the study of a defect (r2SCAN, against HSE06's band edges) gives H in an interstitial position (H$_{\mathrm{i}}$) in OsS$_2$ (Pnnm, orthorhombic) a defect's formation energy in mid-gap, under the growth that favours it of 1.48 eV.